Calculated properties

1. InAuNb4C2 (space group P-6m2, no. 187): r2SCAN V_zz(Au) -35.4 ×10²¹ V/m², EFG asymmetry (Au) 0.00, absolute value of eQV_zz/h at the gold nucleus 469 MHz, maximum gold nuclear quadrupole resonance (NQR) frequency 234 MHz
2. P-4m2 CdZnTe2(100) [zincblende (110)] on P4/nmm BiOF(001): r2SCAN+rVV10 with HSE06 band edges (remark: this method missed its lab check) conduction band offset ΔE_c (positive if lower in BiOF) 0.23 eV